| Crystal | Space group | Case | Theory | Compression modulus [GPa] | measured |
|---|---|---|---|---|---|
| Rh3Ni5 | I-4m2 | - | GGA-PBEsol | 242 | - |
| BiAsO4 | I41/amd | - | MACE-MPA-0 (machine-learned potential) | 105 | - |
| Sc2Pt3Pd3 | Pmmm | - | SevenNet-l3i5 (machine-learned potential) | 167 | - |
| aluminum | Pm-3n | - | r²SCAN | 87 | Al (fcc, Fm-3m): bulk modulus 72.2 GPa (298 K) |
| Nb2NiSb | P2_1/m | cell parameters taken from Nb2NiAs | PET-OMat-S (machine-learned potential) | 252 | - |
| AuCd2SnBi | P3m1 | - | MACE-MPA-0 (machine-learned potential) | 43 | - |
| LiNbTe2 | P6_3/mmc | - | WC | 55 | - |
| ordered Ga0.25Al0.75P0.75As0.25 | R3m | cell parameters taken from GaAl3P3Sb | DFT-LDA | 65 | - |
| YPd2 | Fd-3m | - | GGA-PBEsol | 138 | - |
| Mg3Hg3Se4Te2 | P3m1 | - | r²SCAN | 45 | - |
| Au6NiBi | P4/mmm | cell parameters taken from Pd6NiBi | GGA-PBEsol | 304 | - |
| Si2Ge3C | P3m1 | - | MACE-MPA-0 (machine-learned potential) | 89 | - |
| Sr4BiBr5 | C2/m | - | r²SCAN | 15 | - |
| C4H15B11Br6Pb | P-1 | - | rVV10 | 13 | - |
| SrRuAs | P4/nmm | - | r2SCAN+D3(BJ) | 38 | - |
| TiMo3 | Fm-3m | at 5 GPa | SevenNet-0 (machine-learned potential) | 245 | - |
| GaVSe4 | Pnc2 | - | GGA-PBEsol | 78 | - |
| Ta2Ag9Ni | P4/mmm | cell parameters taken from Ta2Pt9Ni | SevenNet-0 (machine-learned potential) | 212 | - |
| Co3Ru7 | C2/m | - | PET-OMat-S (machine-learned potential) | 266 | - |
| Hf3Sn | Pm-3n | cell parameters taken from Nb3Sn | r²SCAN | 200 | - |
| NaRhBr6 | R-3 | - | SevenNet-l3i5 (machine-learned potential) | 12 | - |
| Sc2V3Rh | R-3m | - | GGA-PBEsol | 145 | - |
| Ta4VW5 | P4/mmm | - | GGA-PBEsol | 263 | - |
| Pb4S3 | R-3m | - | PET-OMat-S (machine-learned potential) | 37 | - |